Computed values

A substitutional gadolinium atom in diamond (C) (charge state -1) was studied in DFT-PBEsol (remark: from a small supercell, whose images affect the defect strongly), where its onsite force constant Φ_ii of the gadolinium atom along any direction equals 37.3 eV/Å².
Within DFT-HSE06, a substitutional gadolinium atom in diamond cubic Si in Fd-3m (q = +1, with off-site relaxation of the gadolinium atom) (remark: from a small supercell, whose images affect the defect strongly) is found to have a smallest eigenvalue of the on-site force-constant matrix of Gd of 4.4 eV/Å², a Gd self-force constant in the principal direction of intermediate stiffness of 7.8 eV/Å² and a maximum principal value of the onsite force-constant tensor Φ_ii of the gadolinium atom of 14.4 eV/Å².
A gadolinium dopant on a silicon site in 3C-CSi in F-43m (charge state -1) was studied in DFT-PBEsol (remark: from a small supercell, whose images affect the defect strongly), where its onsite force constant Φ_ii of the gadolinium atom along any direction equals 22.4 eV/Å².